{"formula": "CoU", "sg": "I2_13", "xc": "r²SCAN", "imaginary part of the interband dielectric function at 0.5 eV": 87, "imaginary part of the interband dielectric function at 0.75 eV": 68, "imaginary part of the interband dielectric function at 1 eV": 59, "imaginary part of the interband dielectric function at 1.25 eV": 54, "imaginary part of the interband dielectric function at 1.5 eV": 51, "imaginary part of the interband dielectric function at 2 eV": 44}
{"formula": "C4Nb2TaTi", "sg": "P2/m", "xc": "r²SCAN", "imaginary part of the interband dielectric function at 0.5 eV": 40, "imaginary part of the interband dielectric function at 0.75 eV": 17, "imaginary part of the interband dielectric function at 1 eV": 9.6, "imaginary part of the interband dielectric function at 1.25 eV": 8.3, "imaginary part of the interband dielectric function at 1.5 eV": 8.5, "imaginary part of the interband dielectric function at 2 eV": 9.1}